A Ga atom (bonded to 4 O at 1.82 to 1.94 Å) in amorphous oxide with a metal composition of In:Ga:Zn = 1:3:6 (quenched structure 7, no defects) was studied in r2SCAN with semicore states (remark: such values missed their lab check; a learned potential made the glass), where its nuclear quadrupole coupling constant C_Q of ⁷¹Ga equals 20.7 MHz.

Within harmonic transition-state theory on optB88-vdW//rev-vdW-DF2, the dissociation of adsorbed MoO$_2$Cl$_2$ into adsorbed MoO$_2$Cl and Cl on CH$_3$-precovered Mo(321) (7.2 CH$_3$ per nm²) (1.11 nm² of surface per periodic cell) (remark: the same calculation in rev-vdW-DF2 missed its lab check on clean surfaces' barriers; the barrier may be too high, as the path starts above the reactants' lowest state; the layer rearranges into a higher form than its reference, and a lower one may exist; the search may have missed a lower arrangement of the layer; no saddle was found on the path; may be too fast, as any rise to the separated fragments isn't counted) is found to have a log10 of the reactive sticking probability at 300 °C, assuming no blocking by the layer of 0.0.

The La-F pair (La$_{\mathrm{Hf}}$–F$_{\mathrm{O}}$) in ordered Hf$_{0.5}$Zr$_{0.5}$O$_2$ [Pc] (polar orthorhombic phase, Hf and Zr in alternate (001) planes, charge +1, spin 1/2, on the O site with 1 Hf and 2 Zr at a mean 2.11 Å, about C1 symmetry, nucleus: La with 7 O at 2.29 to 2.98 Å and 1 F at 2.45 Å, part of the defect, 2.32 Å from the atom with the most spin) was studied in r2SCAN on HSE06 geometries (remark: a lower, rearranged state exists), where its ∫(ρ↑ − ρ↓) dV over the atom's Voronoi cell equals 0.033 electrons.

Within r²SCAN, an In vacancy near the Al$_2$O$_3$/InP(001) interface with In termination (1.2 Å from interface 1 toward the InP bulk, top cation-terminated (001) InP/Al$_2$O$_3$ boundary, bonds to 2 O + 2 P) (remark: one site in one model; includes a wider rearrangement of the stack; not converged with the cell's size; the same calculation in HSE06 missed its lab check) is found to have a defect transition level (+1/-1) above E$_V$ of InP of 0.82 eV.

the gas-phase ligand exchange CoCl2 + SiH2Cl2 → CoHCl + SiHCl3 was studied in PBE0-D3(BJ)//ωB97X-D3(BJ) (remark: not checked against measurements), where its molar reaction enthalpy Δ$_r$H at T = 298 K equals 59.4 kJ mol⁻¹.

Within rev-vdW-DF2, an ordered monolayer of the phosphonic acid C12H11O3P (R-PO(OH)2 → RPO3H* + ½ H2, R = biphenyl-4-yl) on clean Au(111) (remark: not checked against measurements; without the herringbone reconstruction; a small difference, which magnifies errors) is found to have a reaction energy per additional molecule as coverage goes from 3.43 to 3.92 nm⁻² (negative if favourable) of -1.4 eV and a reaction energy per additional molecule as coverage goes from 3.92 to 4.58 nm⁻² (negative if favourable) of -1.7 eV.

aqueous-phase rupture of the Ge–O linkage in Ge(OH)$_3$-OSiH$_3$, a cluster mimicking the oxide on SiGe, by the OH⁻ anion (no explicit water beyond the model, etchant concentration 1 mol·L⁻¹, associative mechanism) was studied in ωB97M-V/C-PCM//B3LYP-D4 (remark: this method missed its lab check; with so few waters the barrier may be far off), where its free energy of activation ΔG$_{act}$ (25 °C, max. rise from reactants or any prior minimum) equals 35.2 kJ mol⁻¹ and its log₁₀(k$_{TST}$/s⁻¹) per bond (25 °C, [etchant] = 1 M) equals 6.6.

The Al-Al pair (Al$_{\mathrm{Ge}}$–Al$_{\mathrm{Ge}}$) in α-quartz germanium dioxide [P3$_1$21] (charge -1, spin 1/2, about C1 symmetry, nucleus: Ge with 4 O at 1.71 to 1.76 Å, 3.97 Å from the atom with the most spin) was studied in DD-PBE0 on HSE06 geometries (remark: the isotropic part lacks core polarization), where its isotropic ⁷³Ge hyperfine constant equals 0.88 MHz and its b(⁷³Ge) (hyperfine tensor with A∥ = a + 2b) equals -0.06 MHz.